wurtzite GaN (P63mc), Al on Ga's site next to a vacancy of Ga, charge -2, spin 1/2, about C1 symmetry, nucleus: Ga with 4 N at 1.94 to 1.96 Å, 4.74 Å from the atom with the most spin
functional: HSE06 hybrid DFT
quadrupole coupling eQVzz/h of ⁶⁹Ga: 3.07 MHz
field-gradient asymmetry η: 0.72
net spin on the atom (in its Voronoi cell): 0.003 electrons
net p spin on the atom (in its PAW sphere): 0.002 electrons
net d spin on the atom (in its PAW sphere): 0.001 electrons